Calculated properties

PBEsol predicts that GaAl2B2P2N3 (Cm) (remark: doubtful: the cell and its end members may not have kept one structure) has an energy of mixing from GaAl2B2N5 and GaAl2B2P5 in the Imm2 structure of 276.6 meV/atom.